Calculated properties

surface step Co(CO)4(ads) → Co(CO)3(ads) + CO(ads) on Al/Co-terminated CoAl(110) with a preadsorbed C2H5 coverage of 3.3 nm⁻², periodic surface cell of 0.91 square nanometres by rev-vdW-DF2 (remark: the barrier may be too high, as the path starts above the reactants' lowest state) → Co–C distance in the transition state, breaking bond 2.77 Å, ν_imag of the transition state (magnitude, slab frozen) 23 cm⁻¹, net charge on the adsorbate at the saddle point (Bader partitioning) -1.56 e, zero-point energy correction to the forward activation energy -0.01 eV